Simulation summary

Task: estimate the DFT (r2SCAN) result for sulfur at the symmetric [1-10] tilt boundary Σ3 (112) of fcc copper (substitutional at Cu site, 1.6 solute atoms/nm²).
Answer: smallest distance between an sulfur atom and any copper atom 2.41 Å, Bader charge of the S solute -0.77 e and normal expansion relative to the clean grain boundary 0.11 Å